DFT-r2SCAN run on Mg3NBi (space group Pm-3m) finished: Hill-averaged shear modulus G_H = 62.54 GPa, Hill-averaged Young's modulus = 149.6 GPa, stiffness matrix element C11 = 146.3 GPa, stiffness matrix element C12 = 49.98 GPa, stiffness matrix element C44 = 74.52 GPa, highest zone-center phonon frequency of the computed cell = 434.9 cm-1
MACE-MPA-0 (machine-learned potential) run on tetragonal BaBe₂P₂ (space group #139) finished: Hill-averaged shear modulus G_H = 37.28 GPa, Hill-averaged Young's modulus = 94.64 GPa, stiffness matrix element C11 = 152.1 GPa, stiffness matrix element C12 = 17.20 GPa, stiffness matrix element C13 = 42.28 GPa, stiffness matrix element C33 = 109.3 GPa
PET-OMAD-S (machine-learned potential) run on hexagonal MgBe₃O₄ (space group #186) finished: Hill-averaged shear modulus G_H = 89.37 GPa, Hill-averaged Young's modulus = 229.6 GPa, stiffness matrix element C11 = 277.3 GPa, stiffness matrix element C12 = 128.1 GPa, stiffness matrix element C13 = 115.0 GPa, stiffness matrix element C33 = 332.7 GPa
PET-OMat-S (machine-learned potential) run on cubic HfIrCoAl (space group #216) finished: Hill-averaged shear modulus G_H = 64.54 GPa, Hill-averaged Young's modulus = 173.7 GPa, stiffness matrix element C11 = 238.8 GPa, stiffness matrix element C12 = 162.4 GPa, stiffness matrix element C44 = 91.72 GPa, Voigt-Reuss-Hill Poisson ratio ν_VRH = 0.346
PET-OMAD-S (machine-learned potential) run on tetragonal Zr₂Ti₂PbSb (space group #107) finished: Hill-averaged shear modulus G_H = 37.55 GPa, Hill-averaged Young's modulus = 101.0 GPa, stiffness matrix element C11 = 128.8 GPa, stiffness matrix element C12 = 100.5 GPa, stiffness matrix element C13 = 88.75 GPa, stiffness matrix element C33 = 172.9 GPa
EAM (force field) run on monoclinic Au₂Ag₃ (space group #12) finished: Hill-averaged shear modulus G_H = 34.19 GPa, Hill-averaged Young's modulus = 94.23 GPa, Voigt-Reuss-Hill Poisson ratio ν_VRH = 0.378, polycrystalline longitudinal elastic wave velocity v_l = 3.503 km s⁻¹, polycrystalline shear wave velocity = 1.551 km s⁻¹, elastic Debye temperature θ_D = 203.6 K
MACE-MPA-0 (machine-learned potential) run on Ba2Ta2Se2OF2 (space group I4/mmm) finished: Hill-averaged shear modulus G_H = 36.26 GPa, Hill-averaged Young's modulus = 95.04 GPa, stiffness matrix element C11 = 171.3 GPa, stiffness matrix element C12 = 72.17 GPa, stiffness matrix element C13 = 53.31 GPa, stiffness matrix element C33 = 94.13 GPa
DFT-PBEsol run on rhombohedral K₅AuSb₂ (space group #166) finished: Hill-averaged shear modulus G_H = 6.37 GPa, Hill-averaged Young's modulus = 17.05 GPa, stiffness matrix element C11 = 32.40 GPa, stiffness matrix element C12 = 14.79 GPa, stiffness matrix element C13 = 4.75 GPa
DFT-PBEsol run on Na2Li2ZrO4 (space group C2/m) finished: Hill-averaged shear modulus G_H = 43.92 GPa, Hill-averaged Young's modulus = 109.3 GPa, Voigt-Reuss-Hill Poisson ratio ν_VRH = 0.244, polycrystalline longitudinal elastic wave velocity v_l = 6.268 km s⁻¹, polycrystalline shear wave velocity = 3.647 km s⁻¹, elastic Debye temperature θ_D = 525.9 K
PET-OMat-S (machine-learned potential) run on tetragonal Ag₂CuSn (space group #123) finished: Hill-averaged shear modulus G_H = 17.92 GPa, Hill-averaged Young's modulus = 50.03 GPa, stiffness matrix element C11 = 102.2 GPa, stiffness matrix element C12 = 89.58 GPa, stiffness matrix element C13 = 66.03 GPa, stiffness matrix element C33 = 88.98 GPa
MACE-MPA-0 (machine-learned potential) run on orthorhombic GaAl₃P₃Sb (space group #38) finished: Hill-averaged shear modulus G_H = 37.62 GPa, Hill-averaged Young's modulus = 97.85 GPa, Voigt-Reuss-Hill Poisson ratio ν_VRH = 0.300, H_V (empirical estimate) = 5.681 GPa, polycrystalline longitudinal elastic wave velocity v_l = 6.273 km s⁻¹, polycrystalline shear wave velocity = 3.351 km s⁻¹
DFT-PBEsol run on monoclinic In₂AlGaS₂Te₂ (space group #6) finished: Hill-averaged shear modulus G_H = 19.26 GPa, Hill-averaged Young's modulus = 47.71 GPa, highest zone-center phonon frequency of the computed cell = 346.0 cm-1, excess enthalpy over a mechanical mixture of Pm InGaSTe and Pm InAlSTe = 15.09 meV/atom, Voigt-Reuss-Hill Poisson ratio ν_VRH = 0.238, polycrystalline longitudinal elastic wave velocity v_l = 3.252 km s⁻¹
DFT-PBEsol run on Ba3P2O2S6 (space group P-3m1) finished: Hill-averaged shear modulus G_H = 14.47 GPa, Hill-averaged Young's modulus = 38.25 GPa, stiffness matrix element C11 = 42.91 GPa, stiffness matrix element C12 = 28.91 GPa, stiffness matrix element C13 = 22.63 GPa
PET-OMat-S (machine-learned potential) run on tetragonal YNb₂Ru₃ (space group #123) finished: Hill-averaged shear modulus G_H = 56.85 GPa, Hill-averaged Young's modulus = 151.2 GPa, stiffness matrix element C11 = 279.8 GPa, stiffness matrix element C12 = 97.38 GPa, stiffness matrix element C13 = 112.0 GPa, stiffness matrix element C33 = 165.6 GPa
Stillinger-Weber (force field) run on HgZn4SSe4 (space group R3m) finished: Hill-averaged shear modulus G_H = 26.33 GPa, Hill-averaged Young's modulus = 69.64 GPa, stiffness matrix element C11 = 99.87 GPa, stiffness matrix element C12 = 47.25 GPa, stiffness matrix element C13 = 46.01 GPa, stiffness matrix element C33 = 111.1 GPa
PET-MAD-S 1.6 (machine-learned potential) run on monoclinic Pb₃SnSSe₃ (space group #8) finished: Hill-averaged shear modulus G_H = 21.50 GPa, Hill-averaged Young's modulus = 54.48 GPa, Voigt-Reuss-Hill Poisson ratio ν_VRH = 0.267, polycrystalline longitudinal elastic wave velocity v_l = 3.029 km s⁻¹, polycrystalline shear wave velocity = 1.708 km s⁻¹, elastic Debye temperature θ_D = 185.3 K
rVV10 run on triclinic Hg₃Sb₂Br₂ (space group #2) finished: Hill-averaged shear modulus G_H = 7.23 GPa, Hill-averaged Young's modulus = 18.99 GPa, Voigt-Reuss-Hill Poisson ratio ν_VRH = 0.313
MACE-MPA-0 (machine-learned potential) run on hexagonal Au₃Zn (space group #187) finished: Hill-averaged shear modulus G_H = 20.78 GPa, Hill-averaged Young's modulus = 58.86 GPa, stiffness matrix element C11 = 128.2 GPa, stiffness matrix element C12 = 102.9 GPa, stiffness matrix element C13 = 106.2 GPa, stiffness matrix element C33 = 187.9 GPa
PET-OMAD-S (machine-learned potential) run on Bi2O2Te (space group I4/mmm) finished: Hill-averaged shear modulus G_H = 35.79 GPa, Hill-averaged Young's modulus = 93.18 GPa, stiffness matrix element C11 = 151.4 GPa, stiffness matrix element C12 = 73.00 GPa, stiffness matrix element C13 = 44.06 GPa, stiffness matrix element C33 = 103.2 GPa
MACE-MPA-0 (machine-learned potential) run on trigonal Hg₅MnSe₂Te₄ (space group #156) (remark: not the ground state) finished: Hill-averaged shear modulus G_H = 14.10 GPa, Hill-averaged Young's modulus = 37.81 GPa, stiffness matrix element C11 = 63.94 GPa, stiffness matrix element C12 = 31.50 GPa, stiffness matrix element C13 = 25.04 GPa, stiffness matrix element C33 = 65.53 GPa
PET-OMat-S (machine-learned potential) run on tetragonal Mn₂AlSi (space group #123) finished: Hill-averaged shear modulus G_H = 76.79 GPa, Hill-averaged Young's modulus = 199.6 GPa, stiffness matrix element C11 = 220.3 GPa, stiffness matrix element C12 = 148.2 GPa, stiffness matrix element C13 = 124.9 GPa, stiffness matrix element C33 = 256.9 GPa
DFT-PBEsol run on monoclinic Hg₃MgSSe₃ (space group #6) finished: Hill-averaged shear modulus G_H = 13.81 GPa, Hill-averaged Young's modulus = 38.02 GPa, highest zone-center phonon frequency of the computed cell = 320.9 cm-1, Voigt-Reuss-Hill Poisson ratio ν_VRH = 0.376, polycrystalline longitudinal elastic wave velocity v_l = 3.193 km s⁻¹, polycrystalline shear wave velocity = 1.423 km s⁻¹
MACE-MPA-0 (machine-learned potential) run on Cr3MoRu2 (space group R-3m) finished: Hill-averaged shear modulus G_H = 106.5 GPa, Hill-averaged Young's modulus = 287.5 GPa, highest zone-center phonon frequency of the computed cell = 238.6 cm-1, excess enthalpy over a mechanical mixture of Fd3̄m Cr₂Ru and Fd3̄m Mo₂Ru = 27.06 meV/atom, Voigt-Reuss-Hill Poisson ratio ν_VRH = 0.350, polycrystalline longitudinal elastic wave velocity v_l = 6.959 km s⁻¹
DFT-PBEsol run on rhombohedral CdHg₂Zn₂S₅ (space group #160) finished: Hill-averaged shear modulus G_H = 20.75 GPa, Hill-averaged Young's modulus = 56.27 GPa, stiffness matrix element C11 = 88.77 GPa, stiffness matrix element C12 = 49.75 GPa, stiffness matrix element C13 = 48.00 GPa